Compound	Case	Functional	Remark	Result
hydroxylated rutile SnO2(110) surface, terminal OH density 4.7 nm⁻² and bridging OH density 4.7 nm⁻²	reaction O-H* + MoF6 → O-MoF5* + HF, 1.29 nm² cell	optB88-vdW//r2SCAN+rVV10	r2SCAN+rVV10 missed its lab check on barriers; a lower path may exist; a proton moves first, over the path's highest saddle; other bonds change too; sensitive to the slab's thickness	transition-state energy (relative to the separated reactants, after a proton's move) -0.78 eV
methylated amorphous SiO2 as a model for SiOCH, with 2.8 Si–CH3 nm⁻² and 1.4 OH nm⁻²	reaction O-H* + CCTBA → O-Co2(CO)6(C6H10·H)* (CCTBA = dicobalt hexacarbonyl tert-butylacetylene), 1.45 nm² cell, gas at 10 Pa	transition-state theory on HSE06-D3(BJ)//r2SCAN+rVV10	r2SCAN+rVV10 missed its lab check on sticking probabilities; a lower path may exist; one patch of a glass that a learned potential made; the slab may have a lower form; with estimated vibrations	log10 of the rate constant of the reaction from the adsorbed state in s⁻¹ (250 °C) -10.1
bare TiN(100)	reaction Ru(tmm)(CO)3 → Ru(tmm)(CO)2* + CO* (Ru(tmm)(CO)3 = tricarbonyl(trimethylenemethane)ruthenium) at a full inhibitor layer of benzoic acid (bound by PhCOOH → C7H5O2* + ½ H2; 5.6 per nm²), less one molecule per cell,, 1.78 nm² cell, gas at 10 Pa	transition-state theory on optB88-vdW//r2SCAN+rVV10	not checked against measurements; from a constrained structure, not a true saddle; other bonds change too; the final products' energy is unknown; with estimated vibrations	log10 of the net rate per site in s⁻¹, ignoring competing reactions (150 °C) -47.9; log10 of the net rate per site in s⁻¹, ignoring competing reactions (250 °C) -39.2; log10 of the net rate per site in s⁻¹, ignoring competing reactions (350 °C) -33.3
pristine Ru(0001)	reaction Ru(tmm)(CO)3 → Ru(tmm)(CO)2* + CO* (Ru(tmm)(CO)3 = tricarbonyl(trimethylenemethane)ruthenium) at a full inhibitor layer of butylsilane (bound by SiH3(nBu) → SiC4H10* + H2; 6.3 per nm²), less one molecule per cell,, 1.57 nm² cell	rev-vdW-DF2//r2SCAN+rVV10	not checked against measurements; a higher saddle may lie on the way; a spectator ligand has slipped on or left its metal; from a constrained structure, not a true saddle; other bonds change too; the inhibitors move aside, over an unknown barrier; the reference layer relaxed to a lower form	transition-state energy (relative to the separated reactants) 2.64 eV; activation barrier (from the adsorbed state) 3.01 eV; shift of the transition-state energy by the inhibitor (inhibited less uninhibited surface, each at its best site) 5.97 eV